Calculated properties

- FeF2 in I-42d, start: HSE06: spin-polarised G0W0 from HSE06 (with PBE+U's spin-orbit coupling added) band gap by G0W0 from HSE06 with spin-orbit coupling 5.04 eV, splitting of the conduction edge between the spins by G0W0 from HSE06 with spin-orbit coupling 0.00 eV, margin from the conduction edge up to the lowest empty d level by G0W0 from HSE06 with spin-orbit coupling 1.74 eV
- CrO in Cmcm, start: HSE06: spin-polarised G0W0 from HSE06 (with PBE+U's spin-orbit coupling added) band gap by G0W0 from HSE06 with spin-orbit coupling 3.53 eV, splitting of the conduction edge between the spins by G0W0 from HSE06 with spin-orbit coupling 0.00 eV, margin from the conduction edge up to the lowest empty d level by G0W0 from HSE06 with spin-orbit coupling 0.42 eV